Calculated properties

Formula  Symmetry  Case  Theory  Result
TcAl2  I4/mmm, no. 139  compare: structure  RPBE  electronic band gap from the Hammer–Hansen–Nørskov (RPBE) functional 0.00 eV
Cs3MnF5  P63/mcm  -  r2SCAN+U  volume 21.4 Å³ per atom
YInN2  R-3m, no. 166  -  DFT (r2SCAN)  crystallographic density Dx 7.08 g/cm^3; energy relative to the most stable decomposition products 80 meV per atom; cohesive energy 4.97 eV/atom
HgSnMo2S4  R-3m, no. 166  -  r2SCAN+rVV10  total magnetic moment per atom 0.00 μB/atom